Calculated properties

Sn2GeS2Se4, Bi_Sn defect in a sheet, doped with 25% bismuth
functional: HSE06
remark: doubtful: the k-mesh, or the interpolation on it, may be too coarse
calculated ε(lowest unoccupied) − ε(highest occupied): 0.000 eV
M_tot per cell: 0.000 μB
maximum atom-resolved spin moment: 0.000 μB

Ga2AlP2As in P1, neutral P vacancy (site 4 of 4), 24-atom cell
functional: SCAN
calculated ε(lowest unoccupied) − ε(highest occupied): 0.000 eV

Ga16Al8As4BiSb19 in P3m1
functional: HSE06
calculated ε(lowest unoccupied) − ε(highest occupied): 0.197 eV

stannite Cu2CdSiTe4 in I-42m
functional: PBEsol+SOC
calculated ε(lowest unoccupied) − ε(highest occupied): 0.171 eV